Simulation summary

## ScF3(100) surface at a six-coordinate site, ligand transfer F* + AlCl(CH3)2 → CH3* + AlFCl(CH3), which hands CH3 to a top Sc atom (originally bonded to 6 F), lateral cell area of 1.62 nm²
HSE06-D3(BJ)//r2SCAN+rVV10 results
remark: not checked against measurements
energy of the most strongly bound state found relative to the separated reactants: -2.46 eV
reaction energy from the most strongly bound state found to the separated products: 3.14 eV

## a shorted capacitor of monoclinic (P21/c) ZrO2 (001) between RuAl(110) electrodes, 8 cation planes thick, clamped to the polar phase's lattice, twofold axis a along the polar phase's long axis, CsCl-type RuAl strained to fit the film, abrupt single-domain model
RPBE on r2SCAN+rVV10 geometries results
remark: the same calculation in HSE06 missed its lab check
Schottky barrier for electrons, averaged over the two electrodes: 0.97 eV
(Φp,top + Φp,bottom)/2: 2.79 eV